r2SCAN+DMFT at 600 K, paramagnetic gives tetragonal Ba₂O₉Ta₅ [P4/mmm, tetragonal] a ratio of the DMFT effective mass to the band mass of 1.10, an electronic specific heat coefficient γ per formula unit from dynamical mean-field theory of 6.4 mJ/(mol K²), an instantaneous local moment from dynamical mean-field theory of 1.485 Bohr magnetons, a DMFT persistent local moment of 0.09 Bohr magnetons and a paramagnetic DMFT band gap of 0.0 eV.